r2SCAN+D4 run on NH4Se3F [P-1] finished: density = 3.44 g/cm^3, signed distance to the hull of all other phases (positive above) = 49 meV atom⁻¹
r2SCAN run on CsBe2(BO3)F2 [R32] finished: density = 3.36 g/cm^3, signed distance to the hull of all other phases (positive above) = -27 meV atom⁻¹, atomisation energy per atom = 5.79 eV/atom
r2SCAN run on BaCo2(PO4)2 [R-3] finished: density = 4.68 g/cm^3, signed distance to the hull of all other phases (positive above) = -24 meV atom⁻¹, atomisation energy per atom = 5.49 eV/atom
r2SCAN run on Co3MnFeSe4 [P-42m] finished: density = 5.73 g/cm^3, signed distance to the hull of all other phases (positive above) = 163 meV atom⁻¹, atomisation energy per atom = 3.86 eV/atom, N(EF) = 0.55 per eV per atom
PBE run on KSnP [P63mc] finished: density = 3.44 g/cm^3, signed distance to the hull of all other phases (positive above) = -38 meV atom⁻¹, atomisation energy per atom = 2.88 eV/atom
r2SCAN+U run on monoclinic brownmillerite KBiFe2O5 finished: density = 5.38 g/cm^3, signed distance to the hull of all other phases (positive above) = -7 meV atom⁻¹
r2SCAN+U run on Li3CrV2O6 [C2/m] finished: density = 4.22 g/cm^3, signed distance to the hull of all other phases (positive above) = 1 meV atom⁻¹
r2SCAN+U run on LiCaFeF6 [P312] finished: density = 3.24 g/cm^3
r2SCAN+U run on CrVO4-type InPO4 [Cmcm] finished: density = 4.78 g/cm^3 [experiment: density 4.828 g/cm³ (orthorhombic)]
r2SCAN run on full-Heusler Ba2HgPb finished: density = 7.40 g/cm^3, signed distance to the hull of all other phases (positive above) = -45 meV atom⁻¹, atomisation energy per atom = 2.58 eV/atom
PBE run on cubic Laves phase TmIr2 finished: density = 17.22 g/cm^3, signed distance to the hull of all other phases (positive above) = -126 meV atom⁻¹, N(EF) = 0.57 per eV per atom
r2SCAN+rVV10 run on HgZn2Cl6 [P1] finished: density = 3.81 g/cm^3, signed distance to the hull of all other phases (positive above) = 33 meV atom⁻¹, atomisation energy per atom = 2.53 eV/atom
r2SCAN+rVV10 run on PrBi2O4I [P4/mmm] finished: density = 8.13 g/cm^3, signed distance to the hull of all other phases (positive above) = -78 meV atom⁻¹
r2SCAN+rVV10 run on RaThBr6 [R-3] finished: density = 5.72 g/cm^3, signed distance to the hull of all other phases (positive above) = 60 meV atom⁻¹, atomisation energy per atom = 4.23 eV/atom
r2SCAN+rVV10 run on Na6MnSe4 [P6_3mc] finished: density = 3.15 g/cm^3, signed distance to the hull of all other phases (positive above) = -1 meV atom⁻¹, atomisation energy per atom = 3.13 eV/atom
r2SCAN+U run on BaY2CoO5 [Immm] finished: density = 6.04 g/cm^3, signed distance to the hull of all other phases (positive above) = 10 meV atom⁻¹
r2SCAN run on Ta2Ni3 [I4/mmm] finished: density = 13.23 g/cm^3, atomisation energy per atom = 6.17 eV/atom, N(EF) = 0.837 per eV per atom
r2SCAN+U run on RbFeO2 [P4_12_12] finished: density = 4.15 g/cm^3
r2SCAN run on Ba2SnWO6 [R3] finished: density = 6.61 g/cm^3, signed distance to the hull of all other phases (positive above) = 145 meV atom⁻¹, atomisation energy per atom = 5.75 eV/atom
r2SCAN+U run on CdNi4Mn7F24 [P2] finished: density = 4.40 g/cm^3, signed distance to the hull of all other phases (positive above) = 13 meV atom⁻¹
r2SCAN run on MgCo2 [Fd-3m] finished: density = 5.94 g/cm^3, signed distance to the hull of all other phases (positive above) = 24 meV atom⁻¹, atomisation energy per atom = 3.70 eV/atom, N(EF) = 0.67 per eV per atom
r2SCAN run on C40 VSi2 [P6_222] finished: density = 4.75 g/cm^3, signed distance to the hull of all other phases (positive above) = -115 meV atom⁻¹, atomisation energy per atom = 5.13 eV/atom, N(EF) = 0.52 per eV per atom [experiment: density 4.71 g/cm³ (C40, calculated from X-ray cell)]
r2SCAN run on LiRhSiO4 [P4_122] finished: density = 5.00 g/cm^3, signed distance to the hull of all other phases (positive above) = 24 meV atom⁻¹, atomisation energy per atom = 5.41 eV/atom
PBEsol run on NaLiTa2O6 [Immm] finished: density = 7.26 g/cm^3